crystal; case; method; remark; result
NH2/NH-terminated amorphous Si3N4 (4.3 NH2/nm², 4.3 NH/nm²); "MoO2Br2 adsorbed on a full inhibitor layer of acetic acid (bound by AcOH + NH2* → C2H3O2* + NH3; 4.3 per nm²), less one molecule per cell,, 1.16 nm² cell"; r2SCAN+rVV10; "one patch of a glass that a learned potential made; the slab has a lower form"; "nearest-neighbor distance from the molecule's O to surface H 2.21 Å; shortest Mo–O distance between the molecule and an inhibitor (Mo in the molecule, O in the inhibitor) 2.30 Å; nearest-neighbor distance from the molecule's Mo to surface N 2.24 Å; elevation of the precursor's Mo above the highest non-hydrogen atom of the undisturbed layer -0.8 Å; net Bader charge of the adsorbed molecule -0.22 e"
a-Al2O3 with an OH site density of 7.2 sites/nm²; "W(CO)6 adsorbed on a full inhibitor layer of (dimethylamino)trimethylsilane (bound by SiMe3(NMe2) + H* → SiC3H9* + C2H7N; 2.7 per nm²), 1.11 nm² cell"; r2SCAN+rVV10; "one patch of a glass that a learned potential made; the slab has a lower form"; "nearest-neighbor distance from the molecule's O to surface H 2.21 Å; elevation of the precursor's W above the highest non-hydrogen atom of the undisturbed layer 1.4 Å; net Bader charge of the adsorbed molecule -0.03 e"